Simulation summary

ωB97X-D3(BJ) predicts that the transition state of the gas-phase ligand exchange Mo(N(CH3)2)4 + SiH2I2 → Mo(N(CH3)2)3I + SiH2IN(CH3)2 (singlet path, step 2 of 2) has a Mo-N distance (bond that the reaction breaks) of 2.21 Å, a Mo-N Mayer bond order (bond that the reaction breaks) of 0.46, a Si-I distance (bond that the reaction breaks) of 2.65 Å, a Si-I Mayer bond order (bond that the reaction breaks) of 0.68, a Mo-I distance (bond that the reaction forms) of 2.86 Å and a Mo-I Mayer bond order (bond that the reaction forms) of 0.54.
ωB97X-D3(BJ) gives an intermediate of the gas-phase ligand exchange Mo((CH3)3CN)2(N(CH3)2)2 + AlH3 → MoH((CH3)3CN)2(N(CH3)2) + AlH2(N(CH3)2) (singlet, with both the old and the new bonds) a Mo-N distance (bond that the reaction breaks) of 2.21 Å, a Mo-N Mayer bond order (bond that the reaction breaks) of 0.46, a Al-H distance (bond that the reaction breaks) of 1.67 Å, a Al-H Mayer bond order (bond that the reaction breaks) of 0.56, a Mo-H distance (bond that the reaction forms) of 1.94 Å and a Mo-H Mayer bond order (bond that the reaction forms) of 0.32.
ωB97X-D3(BJ) gives the reactant complex of the gas-phase protolysis Mo(N(CH3)2)4 + CH3CH(CH3)OH → Mo(CH3CH(CH3)O)(N(CH3)2)3 + HN(CH3)2 (singlet) a Mo-N distance (bond that the reaction breaks) of 1.96 Å, a Mo-N Mayer bond order (bond that the reaction breaks) of 0.79, a H-O distance (bond that the reaction breaks) of 0.98 Å, a H-O Mayer bond order (bond that the reaction breaks) of 0.91, a Mo-O distance (bond that the reaction forms) of 3.84 Å and a Mo-O Mayer bond order (bond that the reaction forms) of 0.00.
ωB97X-D3(BJ) predicts that the gas-phase protolysis MoO(NH2)2Cl2 + NH3 → MoO(NH2)3Cl + HCl has a Mo-N distance (new bond in the first product) of 1.92 Å, a Mo-N Mayer bond order (new bond in the first product) of 1.17, a Hirshfeld charge on the Mo in the first product of 0.90 e, a H-Cl distance (new bond in the second product) of 1.28 Å and a H-Cl Mayer bond order (new bond in the second product) of 0.99.
ωB97X-D3(BJ) gives the gas-phase reaction Mo(N(CH3)2)4 + SiH(NH2)3 → MoH(N(CH3)2)3 + Si(NH2)3(N(CH3)2) (second reactant: a molecular model of a hydride on nitride; surface modeled: silicon nitride) a Mo-N distance (reacting bond in the first reactant) of 1.93 Å, a Mo-N Mayer bond order (reacting bond in the first reactant) of 0.96, a Hirshfeld charge on the Mo in the first reactant of 0.64 e, a Si-H distance (reacting bond in the second reactant) of 1.49 Å, a Si-H Mayer bond order (reacting bond in the second reactant) of 0.95 and a Hirshfeld charge on the Si in the second reactant of 0.42 e.